Computed values

According to DD-r2SCANH with spin-orbit coupling, Ga2Si2O7 in P21/c has an excess of the smallest direct bandgap over the fundamental bandgap at the DD-r2SCANH level of 0.03 eV.
At the DD-r2SCANH with spin-orbit coupling level, SrCaMgSi2O7 in P21 shows an excess of the smallest direct bandgap over the fundamental bandgap at the DD-r2SCANH level of 0.38 eV.
At the DD-r2SCANH with spin-orbit coupling level, Ca3In2Ge3O12 garnet shows an excess of the smallest direct bandgap over the fundamental bandgap at the DD-r2SCANH level of 0.00 eV.
At the DD-r2SCANH with spin-orbit coupling level, ThOSe in P4/nmm, no. 129 shows an excess of the smallest direct bandgap over the fundamental bandgap at the DD-r2SCANH level of 0.00 eV.
At the DD-r2SCANH level, diaspore (AlO(OH)) in Pnma shows an excess of the smallest direct bandgap over the fundamental bandgap at the DD-r2SCANH level of 0.00 eV.
At the DD-r2SCANH with spin-orbit coupling level, AgCd2AlTe4 in I-42m, no. 121 shows an excess of the smallest direct bandgap over the fundamental bandgap at the DD-r2SCANH level of 0.00 eV.
According to DD-r2SCANH with spin-orbit coupling, CdSiAsP in Cc has an excess of the smallest direct bandgap over the fundamental bandgap at the DD-r2SCANH level of 0.00 eV.
According to DD-r2SCANH with spin-orbit coupling, KLaSiSe4 in P21, no. 4 has an excess of the smallest direct bandgap over the fundamental bandgap at the DD-r2SCANH level of 0.15 eV.
According to DD-r2SCANH, Li2C2H2N10·3H2O in P-1, no. 2 has an excess of the smallest direct bandgap over the fundamental bandgap at the DD-r2SCANH level of 0.06 eV.
At the DD-r2SCANH level, weberite-type Sm3TaO7 in C2221, no. 20 (remark: 4f levels left out) shows an excess of the smallest direct bandgap over the fundamental bandgap at the DD-r2SCANH level of 0.25 eV.
According to DD-r2SCANH with spin-orbit coupling, Cd3ZnS4 in P-43m, no. 215 has an excess of the smallest direct bandgap over the fundamental bandgap at the DD-r2SCANH level of 0.00 eV.
According to DD-r2SCANH with spin-orbit coupling, CdZn2O3 in Cc, no. 9 has an excess of the smallest direct bandgap over the fundamental bandgap at the DD-r2SCANH level of 0.00 eV.
At the DD-r2SCANH with spin-orbit coupling level, CuAu-ordered GaAlAs2 shows an excess of the smallest direct bandgap over the fundamental bandgap at the DD-r2SCANH level of 0.11 eV.
At the DD-r2SCANH with spin-orbit coupling level, CdZn2Te3 in Imm2, no. 44 shows an excess of the smallest direct bandgap over the fundamental bandgap at the DD-r2SCANH level of 0.00 eV.
According to DD-r2SCANH with spin-orbit coupling, MgGa2GeN4 in Pmn21, no. 31 has an excess of the smallest direct bandgap over the fundamental bandgap at the DD-r2SCANH level of 0.00 eV.
According to DD-r2SCANH with spin-orbit coupling, ZnGeTeO6 in P312, no. 149 has an excess of the smallest direct bandgap over the fundamental bandgap at the DD-r2SCANH level of 0.12 eV.